First-principles data

In3Te4 (space group Fd-3m), neutral carbon at an interstitial site, 28-atom supercell, In-rich conditions
functional: PBEsol
remark: doubtful: the cells may differ in a second way, such as a distortion that only some of them made, so their differences needn't come from the stated change
formation energy: 2.87 eV

SiGe3 (space group P-4m2), neutral Cu interstitial, 32-atom cell, Si-rich
functional: PBEsol
formation energy: 1.68 eV